According to SevenNet-l3i5 (machine-learned potential), Ge3As4 (No. 159) has a G_Hill of 10.83 GPa, an E_VRH of 29.28 GPa, a single-crystal elastic constant C11 of 47.56 GPa, a single-crystal elastic constant C12 of 26.61 GPa, a single-crystal elastic constant C13 of 22.76 GPa and a single-crystal elastic constant C33 of 57.71 GPa.
When MgO (Fm-3m) is measured, the shear modulus is 130.8 GPa, the Young's modulus is 310 GPa (ceramic, 298 K), the C11 is 286 GPa (single crystal, 293 K, ultrasonic), the C12 is 95.36 GPa (single crystal, 298 K) and the C44 is 160 GPa (rocksalt, extrapolated to athermal (static) limit). According to LDA, rock-salt MgO has a G_Hill of 135.7 GPa, an E_VRH of 322.6 GPa, a single-crystal elastic constant C11 of 325.1 GPa, a single-crystal elastic constant C12 of 96.24 GPa and a single-crystal elastic constant C44 of 152.1 GPa.
Experiment gives BaTiO3 (Pm-3m) a Young's modulus of 120 GPa (cubic, ceramic, above Tc), a C11 of 214 GPa (cubic), a C12 of 140 GPa (cubic) and a C44 of 108 GPa (cubic, single crystal, paraelectric phase). Experiment gives BaTiO3 (P4mm) a shear modulus of 37 GPa (298 K). According to PW91, cubic BaTiO3 has a G_Hill of 112.0 GPa, an E_VRH of 274.3 GPa, a single-crystal elastic constant C11 of 290.6 GPa, a single-crystal elastic constant C12 of 103.9 GPa and a single-crystal elastic constant C44 of 126.4 GPa.
At the PET-OMat-S (machine-learned potential) level, CrTiCN (No. 160) shows a G_Hill of 103.5 GPa, an E_VRH of 268.1 GPa, a single-crystal elastic constant C11 of 375.9 GPa, a single-crystal elastic constant C12 of 148.8 GPa, a single-crystal elastic constant C13 of 125.5 GPa and a single-crystal elastic constant C33 of 405.7 GPa.